Simulation summary

Compound	Case	Functional	Normal traction at 0% strain [GPa]	Normal traction at 3% strain [GPa]	Normal traction at 6% strain [GPa]	Normal traction at 9% strain [GPa]	Normal traction at 12% strain [GPa]	Normal traction at 15% strain [GPa]
Al replacing Cu at the Σ5 [001](310) symmetrical tilt boundary of fcc Cu	areal density of 1 Al per 0.20 nm² of interface, extension normal to the interface at 0 K, in-plane cell vectors frozen, 40-site bicrystal, minimum width 3.6 Å, interfaces 12 Å apart, strain relative to the Al-free bicrystal length, tensile stress positive	PBEsol	-1.0	4.4	9.2	13.1	16.2	17.8